{"formula": "MgLa₂PtO₆", "sg": "P2₁/c", "xc": "MACE-MPA-0 (machine-learned potential)", "volume per atom [Å³ per atom]": 13}
{"formula": "Co4Pd2Ni", "sg": "R3m", "xc": "MACE-MPA-0 (machine-learned potential)", "volume per atom [Å³ per atom]": 12}
{"formula": "Ba₆Sr₅Ca", "sg": "C2/m", "xc": "PBEsol", "remark": "doubtful: it relaxed to a cell whose proportions differ from the given one's by over 8%", "volume per atom [Å³ per atom]": 54}
{"formula": "Y₆Cu₂Zn₃Ag", "sg": "I4mm", "xc": "PBEsol", "volume per atom [Å³ per atom]": 21}